La₂RuNiO₆ [P4/mmm] | DFT-PBEsol (remark: doubtful) | total magnetic moment per atom: 0.06 Bohr magnetons per atom
Fe₂CoNi [Pmmm] | LAK | total magnetic moment per atom: 2.01 Bohr magnetons per atom
VNbSe₄ [Cmmm] | MS2 | total magnetic moment per atom: 0.27 Bohr magnetons per atom
FeCoNi2 [Pmmm], -2% biaxial strain in the (001) plane | revPBE | total magnetic moment per atom: 1.40 Bohr magnetons per atom
corundum divanadium trioxide | DFT-r2SCAN (remark: doubtful: the cells may be in different spin or electronic states, so their differences needn't come from the stated change) | total magnetic moment per atom: 0.52 Bohr magnetons per atom
Fe₈Co₇Ni [P4/mmm], at p = 9 GPa | DFT-PBE (remark: doubtful) | total magnetic moment per atom: 2.20 Bohr magnetons per atom
NiAsP4 [Pna21] | DFT-PBE | total magnetic moment per atom: 0.00 Bohr magnetons per atom
VTaSe₄ [P6̄m2], opposite spins on successive (101̄0) layers | vdW-DF-cx | total magnetic moment per atom: 0.00 Bohr magnetons per atom
CdCl2-type nickelous chloride, biaxially strained by -1% in the (0001) plane | PBE+D3(BJ) | total magnetic moment per atom: 0.67 Bohr magnetons per atom
FeCoO3 [R-3] | PBE+rVV10L | total magnetic moment per atom: 0.71 Bohr magnetons per atom
VSnSe₄, 2D sheet | DFT-PBE | total magnetic moment per atom: 0.15 Bohr magnetons per atom
Cr₃NiSb₄ [P3̄m1] | DFT-r2SCAN | total magnetic moment per atom: 1.30 Bohr magnetons per atom
Ba2LaFeO6 [Fm-3m] | DFT-PBE | total magnetic moment per atom: 0.30 Bohr magnetons per atom
vanadium dihydride [Fm3̄m], keeping the TiH₂ lattice | DFT (LDA) | total magnetic moment per atom: 0.00 Bohr magnetons per atom
K2ReCl3Br3 [R3m], +1.5% shear strain between [0001] and [1-100] | DFT-PBE | total magnetic moment per atom: 0.33 Bohr magnetons per atom
RuCo₃Si₄ [R3], biaxially strained by +1% in the (0001) plane | DFT (LDA) | total magnetic moment per atom: 0.04 Bohr magnetons per atom
Mn₂OTe [P6̄m2] | DFT-HSE06 | total magnetic moment per atom: 0.00 Bohr magnetons per atom
Fe₂GaP [P2₁] | DFT-PBE | total magnetic moment per atom: 0.47 Bohr magnetons per atom
CaFe₂PbO₆ [P4/mmm] | AM05 | total magnetic moment per atom: 0.72 Bohr magnetons per atom
manganese monotelluride [P6₃/mmc] | revPBE (remark: doubtful: it relaxed to a cell whose proportions differ from the given one's by over 8%) | total magnetic moment per atom: 2.12 Bohr magnetons per atom
ordered Ni₃Ga₀.₅Al₀.₅ [P4/mmm], at p = 4.5 GPa | WC | total magnetic moment per atom: 0.15 Bohr magnetons per atom
Ni₄TiGeO₈ [F4̄3m] | PBEsol+U (remark: not the ground state) | total magnetic moment per atom: 0.57 Bohr magnetons per atom
FePtPdNi [P2/m] | DFT (LDA) | total magnetic moment per atom: 1.09 Bohr magnetons per atom
NiBiAsO₅ [P1̄] | DFT-r2SCAN | total magnetic moment per atom: 0.00 Bohr magnetons per atom